compound, space group, case, method, remark, result
ScYSi2O7, No. 5, -, HSE06, -, calculated width of the largest electronic gap close to E_F 6.765 eV; calculated ε(lowest unoccupied) − ε(highest occupied) 6.765 eV
antifluorite dilithium selenide, -, "selenium-site chlorine, site fraction 1/16", r²SCAN+D4, doubtful, total magnetization of the cell 0.083 μB; largest local magnetic moment (spin contribution) 0.001 μB
Al2PtCo, No. 123, -, SevenNet-0 (machine-learned potential), -, lowest optical phonon frequency at Γ (imaginary shown as negative) 45.68 cm^-1
Ni2In3, P-3m1, "(0001) surface, 10.6 Å film", LDA, -, electronic density of states near the Fermi level (within about 0.2 eV) 0.479 states/eV per atom